Calculated properties

| Formula | Symmetry | Case | Theory | Result |
|---|---|---|---|---|
| Al7P4Sb2As | P1 | - | revTPSS | energy of formation -0.39 eV per atom |
| FeTaTe3 | #11 | - | rev-vdW-DF2 | density of states within about 0.2 eV of the Fermi level 0.545 states/eV per atom; spin polarisation near the Fermi level 9.33 %; largest spin moment on one atom 1.973 μB |
| Al3Sb3Ti10 | #189 | - | v2-sregTM | density of states within about 0.4 eV of the Fermi level 0.848 states/eV per atom |
| CmO2 (110) surface | #225 | t_film = 9.5 Å | PBEsol | surface energy 1.16 J/m² |